{"compound": "gaseous SeCl(NEtMe)", "system": "name: chloro(ethylmethylamido)selenium", "method": "r2SCAN-D4//ωB97X-D3(BJ)", "remark": "not checked against measurements", "vertical ionization potential [eV]": 8.39, "EA_ad (anion is a loosely bound fragment complex) [eV]": 1.73, "negative-ion vertical detachment energy (ion made up of loosely held fragments) [eV]": 3.55}
{"compound": "amorphous TiO2 with 4.1 OH/nm²", "system": "H2O adsorbed on a full inhibitor layer of butanethiol (bound by BuSH + OH* → C4H9S* + H2O; 2.7 per nm²), cell footprint 1.46 nm²", "method": "optB88-vdW//r2SCAN+rVV10", "remark": "r2SCAN+rVV10 missed its lab check on layers' densities and losses; one patch of a glass that a learned potential made", "energy change on adsorption of the intact molecule (negative if bound) [eV]": -0.78}
{"compound": "gaseous AlCl(NH2)", "system": "name: amidochloroaluminium", "method": "ωB97X-D3(BJ)", "Al-Cl internuclear distance [Å]": 2.114, "Al-N internuclear distance [Å]": 1.767, "chlorine–aluminum–nitrogen angle [°]": 116}
{"compound": "Ru (0001), bare", "system": "reaction Ru(EtCp)2 → C14H17Ru* + H* (by C-H scission; Ru(EtCp)2 = bis(ethylcyclopentadienyl)ruthenium) at a full inhibitor layer of ethanethiol (bound by EtSH → C2H5S* + ½ H2; 6.3 per nm²), less one molecule per cell,, supercell area 1.57 nm², p_gas = 10 Pa", "method": "transition-state theory on r2SCAN+rVV10", "remark": "not checked against measurements; an unconfirmed saddle; with estimated vibrations", "kB T² d ln k/dT for the reaction from the adsorbed state at 250 °C [eV]": 0.76, "log₁₀ of the Arrhenius prefactor for the surface reaction starting from the adsorbed state, in s⁻¹, at 250 °C": 12.8, "log10 of the surface reaction rate constant relative to the adsorbed state, k in s⁻¹, T = 250 °C": 5.5, "log10 kr (reverse reaction, kr in s⁻¹) at 250 °C": 8.7, "log10 of the reaction probability per surface collision at 250 °C": -7.5}
{"compound": "(11-20)-plane 180° domain wall of wz-Al0.500Ga0.500N", "system": "(11-20) armchair IDB, one 240-site random-alloy cell", "method": "r2SCAN+rVV10", "a-axis lattice parameter (single domain) [Å]": 3.138, "monodomain lattice parameter c [Å]": 5.083}
{"compound": "the fcc Cu(111) / Al-terminated θ-CuAl2(110) junction", "system": "listed from the bottom up, matched at 4:1 surface cells, strained by up to 2.7%, each crystal's close-packed rows turned from the last one's by 28°", "method": "r2SCAN + Landauer transport", "remark": "this method missed its lab check on sharp joins of pure metals; an idealized interface; may not be converged", "specific resistance [fΩ m²]": 0.706, "average electron reflection coefficient, incident from the bottom Cu [%]": 47.8, "average electron reflection probability on incidence from the upper CuAl2 [%]": 34.9, "ballistic Landauer conductance per unit area [×10¹⁵ S/m²]": 0.5858}
{"compound": "β-Si3N4", "space_group": "P63/m, No. 176", "system": "In-for-Si substitution, q = -1, without phonon-carrier scattering, orientational average", "method": "PBEsol (partly with r2SCAN force constants) + T-matrix and Boltzmann transport", "remark": "the same calculation in r2SCAN missed its lab check on dopants that give free carriers; the defect's scattering is probably a little low; may not be converged in the phonon mesh; this method makes the pure crystal's conductivity far too high; a defect's relative effect may be much too large", "n_defect for a 10% reduction in κL at room temperature [cm⁻³]": 2.2e+18, "n_defect for a 50% reduction in κL at room temperature [cm⁻³]": 3.6e+19}
{"compound": "vacancy-compensated Ca-doped Pca2₁ ZrO2, Ca on 3.12% of cation sites and vacancies on 1.56% of O sites", "system": "Zr31CaO63 SQS (one configuration), (001) film, in-plane strain +2% biaxial, single domain, long axis labelled 1, polarization axis labelled 3 with its sense taken from the fluorite parent", "method": "r2SCAN", "remark": "not checked against measurements", "elastic modulus C44 [GPa]": 74, "elastic modulus C55 [GPa]": 51, "elastic modulus C66 [GPa]": 85}
{"compound": "Si(100)-(2×1), with one H on each dimer atom", "system": "band of the umbrella of CH3 bonded to Al (2 modes per cell) at the reacting site after the step Si-H* + AlMe3 → Si-AlMe2* + CH4, 1.2 nm² cell", "method": "PBEsol", "remark": "not checked against measurements; the product may have lower forms", "out-of-plane IR intensity per cell [km/mol]": 6.5}
{"compound": "gas-phase addition pathway from MoO2I2 + N2H4 to MoO(NH2NH)(OH)I2", "method": "transition-state theory with Eckart tunneling on r2SCAN-D4//ωB97X-D3(BJ)", "remark": "not checked against measurements; may be far slower at low pressure", "log₁₀ of the rate coefficient in cm³ molecule⁻¹ s⁻¹ at 100 °C in the high-pressure limit": -20.4, "log₁₀ of the rate coefficient in cm³ molecule⁻¹ s⁻¹ at 200 °C in the high-pressure limit": -19.4, "log₁₀ of the rate coefficient in cm³ molecule⁻¹ s⁻¹ at 300 °C in the high-pressure limit": -18.7, "log₁₀ of the rate coefficient in cm³ molecule⁻¹ s⁻¹ at 400 °C in the high-pressure limit": -18.1}
{"compound": "pair of neutral N and Ne atoms in vacuum", "system": "lowest electronic state found, relative to the separated-atom limit", "method": "scalar-relativistic PBE0", "remark": "not checked against measurements", "interatomic potential energy U(r) at r = 0.7 Å [eV]": 61.01, "interatomic potential energy U(r) at r = 0.8 Å [eV]": 35.79, "interatomic potential energy U(r) at r = 0.9 Å [eV]": 22.07, "interatomic potential energy U(r) at r = 1 Å [eV]": 14.43, "interatomic potential energy U(r) at r = 1.1 Å [eV]": 10.02, "interatomic potential energy U(r) at r = 1.2 Å [eV]": 7.382}
{"compound": "4H-SiC", "space_group": "P63mc, No. 186", "system": "Ta-for-Si substitution, k configuration on the Si sublattice, M(q = +1) = 0 μ_B, M(q = 0) = 1 μ_B", "method": "HSE06", "configuration coordinate displacement ΔQ for the +1/0 transition [amu^½ Å]": 1.65, "max. atomic displacement, +1/0 [Å]": 0.11}
{"compound": "gas-phase dissociation TiCpH⁺ → TiCp⁺ + H", "method": "ωB97M-V//ωB97X-D3(BJ)", "remark": "not checked against measurements", "ΔE of dissociation at 0 K [eV]": 2.05}
{"compound": "the gas-phase dissociation AlHMeCl → AlHMe + Cl", "method": "PBE0-D3(BJ)//ωB97X-D3(BJ)", "remark": "not checked against measurements", "bond dissociation energy at 0 K [eV]": 5.08}
{"compound": "acetic acid adsorbed on bare RuAl(110)", "system": "coverage 1.00 per nm², intact", "method": "r2SCAN+rVV10", "remark": "this method missed its lab check", "adsorption energy E_ads (negative = exothermic) [eV]": -1.07}
{"compound": "Ruddlesden-Popper Sr2TiO4 with 1 Hf for Ti in 4 formula units", "system": "stress-free, space group P4/m", "method": "HSE06 on r2SCAN+rVV10 geometries", "remark": "not checked against measurements", "calculated VBM–CBM gap [eV]": 3.55}